With PBEsol, we obtain for ordered Sr0.8Ca0.2Cl2 (Immm) a lattice constant a of 4.857 Å, a unit-cell edge length b of 6.862 Å and a lattice parameter c of 24.20 Å.
With PBE, we obtain for Cl substituting for O in rutile TiO2 (P42/mnm) (1 in 16) a lattice constant a of 4.748 Å, a lattice parameter c of 3.001 Å, a mean dopant–neighbour distance over the 3 closest atoms of 2.405 Å and a volume change per atom of 5.407 %.
With PBE, we obtain for In_Ge (next to 1 Ge, 4 Mo, 1 Nb and 4 Si) in NbMoGe2Si2 (Pm) (x_In = 25%) a lattice constant a of 6.449 Å, a unit-cell edge length b of 3.447 Å, a lattice parameter c of 8.842 Å, a mean dopant–neighbour distance over the 10 closest atoms of 2.909 Å and a volume change per atom of 3.983 %.
With PBEsol, we obtain for TaNbP2 (Imm2) a lattice constant a of 3.307 Å, a unit-cell edge length b of 3.320 Å and a lattice parameter c of 11.30 Å.
With PBEsol, we obtain for Nb2CoCuSn2 (P3m1) a lattice constant a of 4.345 Å, a lattice parameter c of 6.033 Å, a mass per unit volume of 9.188 g/cc, a mean NN distance of 2.606 Å and a smallest interatomic separation of 2.531 Å.
With PBEsol, we obtain for Al4PAs2Sb (R3m) a lattice constant a of 4.062 Å, a lattice parameter c of 39.92 Å, a mass per unit volume of 3.585 g/cc, a mean NN distance of 2.451 Å and a smallest interatomic separation of 2.375 Å.
With PBEsol, we obtain for P substituting for Ge (site 2 of 2) in Si3CGe2 (P3m1) (12.5% P) a lattice constant a of 3.628 Å, a lattice parameter c of 9.029 Å, a mean dopant–neighbour distance over the 4 closest atoms of 2.291 Å and a volume change per atom of -1.762 %.
Calculations on O_N (site 2 of 2) in δ-molybdenum mononitride (P63mc) (x_O = 12.5%) with PBE yield a lattice constant a of 5.734 Å, a lattice parameter c of 5.717 Å, a mean dopant–neighbour distance over the 6 closest atoms of 2.240 Å and a volume change per atom of 0.341 %.